r2SCAN run on tetragonal SrAuIn6 intermetallic (space group P4/mmm) finished: shear modulus = 15 GPa, Young's modulus (Y) = 41 GPa
r2SCAN run on hexagonal Sc3B4O (space group P-6m2) finished: net spin moment = 0.00 μB per atom